First-principles data

| compound | symmetry | theory | average DOS within approximately ±0.2 eV of the Fermi level [states/eV per atom] |
|---|---|---|---|
| Bi3InO | Pm-3m | TPSS | 0.718 |